HfO$_2$ (polar orthorhombic Pca2₁) doped with Gd on 6.25% of the cation sublattice and charge-balanced by vacancies on 1.56% of O sites, (111) film with ε$_{xx}$ = ε$_{yy}$ = -2% in the film plane, one Hf$_{30}$Gd$_2$O$_{63}$ SQS supercell, homogeneous reversal via space group Pbcm, O atoms traversing the cation planes; r2SCAN+rVV10; mean distance moved by the anions relative to the cations 0.670 Å; anion effective charge Z$_{eff}$ averaged over its displacement -2.04 e
Hf$_{0.5}$Zr$_{0.5}$O$_2$ (polar orthorhombic Pca2₁) doped with Gd on 12.5% of the cation sublattice and charge-balanced by vacancies on 3.12% of O sites, (001) film with ε$_{xx}$ = ε$_{yy}$ = +2% in the film plane, one Hf$_{14}$Zr$_{14}$Gd$_4$O$_{62}$ SQS supercell, homogeneous reversal via space group Pbcm, O atoms traversing the cation planes; r2SCAN+rVV10; mean distance moved by the anions relative to the cations 0.771 Å; anion effective charge Z$_{eff}$ averaged over its displacement -2.06 e
wurtzite GaN with Ca on 8.33% of the cation sites and Hf on 8.33% of the cation sites, (0001) film at +2% biaxial strain, one quasi-random Ga40Ca4Hf4N48 cell, uniform polarization reversal through the layered hexagonal structure; r2SCAN+rVV10; mean distance moved by the anions relative to the cations 1.149 Å; anion effective charge Z$_{eff}$ averaged over its displacement -3.08 e
polar Pca2₁ HfO$_2$ with cation-site fractions of 6.25% Al and 3.12% Mo, fully relaxed, one Hf$_{29}$Al$_2$MoO$_{64}$ SQS, uniform switching through the tetragonal P4_2/nmc structure; r2SCAN+rVV10 (remark: the tetragonal structure is distorted); mean distance moved by the anions relative to the cations 0.510 Å; anion effective charge Z$_{eff}$ averaged over its displacement -1.94 e
polar orthorhombic (Pca21) HfO2 with La on 6.25% of the cation sites and compensating vacancies on 1.56% of the O sites, (111) film at +3% biaxial strain, one quasi-random Hf30La2O63 cell, uniform polarization reversal with oxygen crossing the cation planes, through Pbcm; r2SCAN+rVV10; mean distance moved by the anions relative to the cations 0.798 Å; anion effective charge Z$_{eff}$ averaged over its displacement -2.05 e
Hf$_{0.75}$Zr$_{0.25}$O$_2$ (polar orthorhombic Pca2₁) doped with Ga on 6.25% of the cation sublattice and charge-balanced by vacancies on 1.56% of O sites, mechanically free, single SQS configuration Hf$_{23}$Zr$_7$Ga$_2$O$_{63}$, uniform polarization flip, spacer layers turn polar and polar layers turn into spacers; r2SCAN+rVV10; mean distance moved by the anions relative to the cations 0.495 Å; anion effective charge Z$_{eff}$ averaged over its displacement -1.95 e
polar Pca2₁ Hf$_{0.5}$Zr$_{0.5}$O$_2$ with cation-site fractions of 6.25% La and 6.25% Ta, 0% biaxially strained (001) film, disorder represented by a single Hf$_{14}$Zr$_{14}$La$_2$Ta$_2$O$_{64}$ SQS, concerted polarization flip along the tetragonal pathway; r2SCAN+rVV10; mean distance moved by the anions relative to the cations 0.552 Å; anion effective charge Z$_{eff}$ averaged over its displacement -1.96 e
polar Pca2₁ HfO$_2$ with cation-site fractions of 9.38% Y and 9.38% V, unstressed, one Hf$_{26}$Y$_3$V$_3$O$_{64}$ SQS, uniform polarization inversion, SA-type oxygen displacement across the cation planes, Pbcm structure on the path; r2SCAN+rVV10; mean distance moved by the anions relative to the cations 0.830 Å; anion effective charge Z$_{eff}$ averaged over its displacement -2.03 e
polar orthorhombic (Pca21) HfO2 with Sr on 6.25% of the cation sites and compensating vacancies on 3.12% of the O sites, (001) film at +2% biaxial strain, one quasi-random Hf30Sr2O62 cell, uniform polarization reversal with oxygen crossing the cation planes, through Pbcm; r2SCAN+rVV10; mean distance moved by the anions relative to the cations 0.710 Å; anion effective charge Z$_{eff}$ averaged over its displacement -2.08 e
Hf$_{0.5}$Zr$_{0.5}$O$_2$ (polar orthorhombic Pca2₁) doped with Ca on 6.25% of the cation sublattice and charge-balanced by vacancies on 3.12% of O sites, Hf$_{15}$Zr$_{15}$Ca$_2$O$_{62}$ SQS (one configuration), (111) film strained biaxially by +2%, collective polarization reversal with role reversal of polar and spacer layers; r2SCAN+rVV10; mean distance moved by the anions relative to the cations 0.428 Å; anion effective charge Z$_{eff}$ averaged over its displacement -1.98 e
Zn-Ti co-doped wurtzite AlN with 16.7% Zn and 16.7% Ti on the cation sites, biaxially strained (0%) (0001) film, single Al$_{32}$Zn$_8$Ti$_8$N$_{48}$ SQS, coherent polarization reversal through the layered hexagonal phase; r2SCAN+rVV10; mean distance moved by the anions relative to the cations 1.173 Å; anion effective charge Z$_{eff}$ averaged over its displacement -2.99 e
polar orthorhombic (Pca21) Hf0.5Zr0.5O2 with uncompensated vacancies on 1.56% of the O sites, (001) film at 0% biaxial strain, one quasi-random Hf16Zr16O63 cell, uniform polarization reversal through the tetragonal structure; r2SCAN+rVV10; mean distance moved by the anions relative to the cations 0.592 Å; anion effective charge Z$_{eff}$ averaged over its displacement -1.96 e
polar orthorhombic (Pca21) ZrO2 with In on 6.25% of the cation sites and compensating vacancies on 1.56% of the O sites, (111) film at 0% biaxial strain, one quasi-random Zr30In2O63 cell, uniform polarization reversal with oxygen crossing the cation planes, through Pbcm; r2SCAN+rVV10; mean distance moved by the anions relative to the cations 0.718 Å; anion effective charge Z$_{eff}$ averaged over its displacement -2.02 e
HfO$_2$ (polar orthorhombic Pca2₁) doped with Cr on 12.5% of the cation sublattice and charge-balanced by vacancies on 3.12% of O sites, mechanically free, single SQS configuration Hf$_{28}$Cr$_4$O$_{62}$, uniform polarization flip, spacer layers turn polar and polar layers turn into spacers; r2SCAN+rVV10; mean distance moved by the anions relative to the cations 0.488 Å; anion effective charge Z$_{eff}$ averaged over its displacement -1.92 e
Hf$_{0.5}$Zr$_{0.5}$O$_2$ (polar orthorhombic Pca2₁) doped with Y on 12.5% of the cation sublattice and charge-balanced by vacancies on 3.12% of O sites, (001) film with ε$_{xx}$ = ε$_{yy}$ = -2% in the film plane, one Hf$_{14}$Zr$_{14}$Y$_4$O$_{62}$ SQS supercell, homogeneous reversal via space group Pbcm, O atoms traversing the cation planes; r2SCAN+rVV10; mean distance moved by the anions relative to the cations 0.809 Å; anion effective charge Z$_{eff}$ averaged over its displacement -1.96 e
polar Pca2₁ ZrO$_2$ with cation-site fractions of 6.25% La and 3.12% W, unstressed, one Zr$_{29}$La$_2$WO$_{64}$ SQS, uniform polarization inversion, SA-type oxygen displacement across the cation planes, Pbcm structure on the path; r2SCAN+rVV10; mean distance moved by the anions relative to the cations 0.717 Å; anion effective charge Z$_{eff}$ averaged over its displacement -2.02 e
polar orthorhombic (Pca21) Hf0.5Zr0.5O2 with Cr on 12.5% of the cation sites and compensating vacancies on 3.12% of the O sites, stress-free, one quasi-random Hf14Zr14Cr4O62 cell, uniform polarization reversal with oxygen crossing the cation planes, through Pbcm; r2SCAN+rVV10; mean distance moved by the anions relative to the cations 0.808 Å; anion effective charge Z$_{eff}$ averaged over its displacement -2.05 e
wurtzite Zn$_{0.67}$Mg$_{0.33}$O with Li on 8.33% of the cation sites and compensating vacancies on 4.17% of the O sites, unstressed, one Zn$_{28}$Mg$_{16}$Li$_4$O$_{46}$ SQS, uniform polarity inversion across the flat-layer hexagonal state; r2SCAN+rVV10; mean distance moved by the anions relative to the cations 1.128 Å; anion effective charge Z$_{eff}$ averaged over its displacement -2.01 e
ZrO$_2$ (polar orthorhombic Pca2₁) doped with Be on 3.12% of the cation sublattice and charge-balanced by vacancies on 1.56% of O sites, Zr$_{31}$BeO$_{63}$ SQS (one configuration), (001) film strained biaxially by +2%, collective polarization reversal with role reversal of polar and spacer layers; r2SCAN+rVV10; mean distance moved by the anions relative to the cations 0.442 Å; anion effective charge Z$_{eff}$ averaged over its displacement -1.93 e
polar Pca2₁ HfO$_2$ with cation-site fractions of 12.5% Y and 6.25% W, unstressed, one Hf$_{26}$Y$_4$W$_2$O$_{64}$ SQS, uniform polarization inversion, SA-type oxygen displacement across the cation planes, Pbcm structure on the path; r2SCAN+rVV10; mean distance moved by the anions relative to the cations 0.728 Å; anion effective charge Z$_{eff}$ averaged over its displacement -2.05 e
polar Pca2₁ ZrO$_2$ with cation-site fractions of 6.25% La and 6.25% Nb, 0% biaxially strained (001) film, disorder represented by a single Zr$_{28}$La$_2$Nb$_2$O$_{64}$ SQS, concerted polarization flip along the tetragonal pathway; r2SCAN+rVV10; mean distance moved by the anions relative to the cations 0.553 Å; anion effective charge Z$_{eff}$ averaged over its displacement -1.98 e
polar orthorhombic (Pca21) Hf0.5Zr0.5O2 with Y on 6.25% of the cation sites and Ta on 6.25% of the cation sites, (001) film at +2% biaxial strain, one quasi-random Hf14Zr14Y2Ta2O64 cell, uniform polarization reversal with the polar and spacer layers swapping roles; r2SCAN+rVV10; mean distance moved by the anions relative to the cations 0.518 Å; anion effective charge Z$_{eff}$ averaged over its displacement -1.88 e
ZrO$_2$ (polar orthorhombic Pca2₁) doped with Er on 6.25% of the cation sublattice and charge-balanced by vacancies on 1.56% of O sites, +2% biaxially strained (001) film, disorder represented by a single Zr$_{30}$Er$_2$O$_{63}$ SQS, concerted polarization flip along the tetragonal pathway; r2SCAN+rVV10 (remark: the tetragonal structure is no minimum here, so the path may pass by others); mean distance moved by the anions relative to the cations 0.490 Å; anion effective charge Z$_{eff}$ averaged over its displacement -1.88 e
polar o-Hf$_{0.5}$Zr$_{0.5}$O$_2$ co-doped with cation-site Sc (6.25%) and anion-site H (3.12%), mechanically free, single SQS configuration Hf$_{15}$Zr$_{15}$Sc$_2$O$_{62}$H$_2$, uniform polarization flip, spacer layers turn polar and polar layers turn into spacers; r2SCAN+rVV10; mean distance moved by the anions relative to the cations 0.566 Å; anion effective charge Z$_{eff}$ averaged over its displacement -1.92 e